Calculated properties

In-Ga-Zn oxide (amorphous, 1:2:1 metal atomic ratio), O atom (bonded to 1 In, 1 Ga and 1 Zn; to 1 In, 1 Ga and 2 Zn without the defect; 3.61 Å from the defect) at an O vacancy holding one H (charge -1; as H on metal; the missing O was bonded to 1 In, 1 Ga and 1 Zn; nearest metals In at 2.0 Å, Zn at 2.1 Å, Ga at 2.6 Å, Ga at 3.2 Å and Zn at 3.5 Å)
functional: r2SCAN
remark: not checked against measurements; a learned potential made the glass; metals trap two of the electrons, and in HSE06 such forms are almost never as stable as charge +1; includes a lasting rearrangement of the glass; without the cell's charged background, about 0.2 eV higher per unit of positive charge; with the core hole its sign may differ
initial-state O 1s binding-energy shift (relative to its element's mean in the defect-free film): -0.07 eV
initial-state O 1s binding-energy shift (relative to the same atom without the defect): -0.28 eV

In-Ga-Zn oxide (amorphous, 2:1:3 metal atomic ratio), O atom (of a hydroxyl; neighbours Zn at 1.89 Å (which has 4 O), Zn at 2.04 Å (5 O), In at 2.30 Å (6 O); H at 0.970 Å; 0.97 Å from the defect) at interstitial H (charge +1; as a hydroxyl; nearest metals Zn at 2.3 Å, Zn at 2.4 Å, Ga at 2.5 Å, In at 2.9 Å and In at 2.9 Å)
functional: r2SCAN
remark: not checked against measurements; a learned potential made the glass; without the cell's charged background, about 0.2 eV higher per unit of positive charge; with the core hole its sign may differ
initial-state O 1s binding-energy shift (relative to its element's mean in the defect-free film): 0.67 eV
initial-state O 1s binding-energy shift (relative to the same atom without the defect): 1.20 eV

In-Ga-Zn oxide (amorphous, 1:3:2 metal atomic ratio), O atom (bonded to 2 Ga and 1 Zn; 2.53 Å from the defect) at an O vacancy holding one H (charge -1; as H on metal; the missing O was bonded to 3 Ga; nearest metals Ga at 1.6 Å, Ga at 1.8 Å, Ga at 2.1 Å, Ga at 3.4 Å and Ga at 3.6 Å)
functional: r2SCAN
remark: not checked against measurements; a learned potential made the glass; metals trap two of the electrons, and in HSE06 such forms are almost never as stable as charge +1; without the cell's charged background, about 0.2 eV higher per unit of positive charge; with the core hole its sign may differ
initial-state O 1s binding-energy shift (relative to its element's mean in the defect-free film): 0.16 eV
initial-state O 1s binding-energy shift (relative to the same atom without the defect): -0.19 eV

melt-quenched amorphous InGaZnO4 (quench rate 3 K/ps), O atom (neighbours Zn at 2.13 Å (which has 4 O), In at 2.16 Å (5 O), In at 2.16 Å (4 O), In at 2.28 Å (5 O); 2.83 Å from the defect) at an O vacancy (charge +2; the missing O was bonded to 3 In; nearest metals In at 2.2 Å, In at 2.3 Å, In at 2.4 Å, Zn at 2.8 Å and Ga at 3.4 Å)
functional: r2SCAN
remark: not checked against measurements; a learned potential made the glass; includes a lasting rearrangement of the glass; without the cell's charged background, about 0.2 eV higher per unit of positive charge; with the core hole its sign may differ
initial-state O 1s binding-energy shift (relative to its element's mean in the defect-free film): 1.15 eV
initial-state O 1s binding-energy shift (relative to the same atom without the defect): 0.60 eV

In-Ga-Zn oxide (amorphous, 4:1:1 metal atomic ratio), O atom (bonded to 4 In; 3.25 Å from the defect) at an O vacancy holding one H (charge +1; as H on metal; the missing O was bonded to 3 In and 1 Zn; nearest metals Zn at 1.9 Å, In at 2.1 Å, In at 2.2 Å, In at 2.4 Å and In at 3.6 Å)
functional: r2SCAN
remark: not checked against measurements; a learned potential made the glass; without the cell's charged background, about 0.2 eV higher per unit of positive charge; with the core hole its sign may differ
initial-state O 1s binding-energy shift (relative to its element's mean in the defect-free film): 0.51 eV
initial-state O 1s binding-energy shift (relative to the same atom without the defect): 0.07 eV

In-Ga-Zn oxide (amorphous, 3:1:1 metal atomic ratio), O atom (bonded to 2 In and 1 Ga; 2.93 Å from the defect) at an O vacancy (charge +2; the missing O was bonded to 2 In and 1 Zn; nearest metals In at 2.6 Å, In at 2.6 Å, Zn at 2.9 Å, Ga at 3.1 Å and In at 3.5 Å)
functional: r2SCAN
remark: not checked against measurements; a learned potential made the glass; includes a lasting rearrangement of the glass; without the cell's charged background, about 0.2 eV higher per unit of positive charge; with the core hole its sign may differ
initial-state O 1s binding-energy shift (relative to its element's mean in the defect-free film): 0.27 eV
initial-state O 1s binding-energy shift (relative to the same atom without the defect): -0.01 eV

amorphous In-Ga-O with In:Ga = 1:1, O atom (bonded to 3 Ga; 3.94 Å from the defect) at interstitial H (charge -1; as H on metal; nearest metals In at 1.8 Å, Ga at 2.1 Å, In at 2.3 Å, Ga at 3.3 Å and In at 3.4 Å)
functional: r2SCAN
remark: not checked against measurements; a learned potential made the glass; usually not the lowest form at this charge; without the cell's charged background, about 0.2 eV higher per unit of positive charge; with the core hole its sign may differ
initial-state O 1s binding-energy shift (relative to its element's mean in the defect-free film): 0.53 eV
initial-state O 1s binding-energy shift (relative to the same atom without the defect): -0.33 eV

In-Ga-Zn oxide (amorphous, 3:2:1 metal atomic ratio), O atom (bonded to 2 In and 2 Ga; to 2 In and 1 Ga without the defect; 3.14 Å from the defect) at an O vacancy holding one H (charge -1; as H on metal; the missing O was bonded to 2 In, 1 Ga and 1 Zn; nearest metals Ga at 2.1 Å, In at 2.1 Å, Zn at 2.4 Å, In at 2.5 Å and In at 3.6 Å)
functional: r2SCAN
remark: not checked against measurements; a learned potential made the glass; metals trap two of the electrons, and in HSE06 such forms are almost never as stable as charge +1; includes a lasting rearrangement of the glass; without the cell's charged background, about 0.2 eV higher per unit of positive charge; with the core hole its sign may differ
initial-state O 1s binding-energy shift (relative to its element's mean in the defect-free film): -0.14 eV
initial-state O 1s binding-energy shift (relative to the same atom without the defect): 0.20 eV